Computed values

crystal & symmetry & case & functional & remark & substitutional energy [eV] \\
\hline
Rh2FeHf3 & P4/mmm & substitutional Au on the Rh site (AuRh), 1 in every 8 substituted & r2SCAN & doubtful & 1.2 \\
PbCdRb2 & Cmcm & substitutional Sb on the Pb site (SbPb), 1 in every 8 substituted & r²SCAN+rVV10 & doubtful & -0.8 \\
cassiterite (SnO2) & - & substitutional Ta on the Sn site (TaSn), 1 in every 8 substituted & r²SCAN+rVV10 & doubtful: it includes the strain energy of another functional's geometry & -2.6 \\
GaY8Te4S3 & R-3m & substitutional Se on the Te site (SeTe) (site 1 of 2), 1 in every 8 substituted & LDA & doubtful: it includes the strain energy of another functional's geometry & -0.8 \\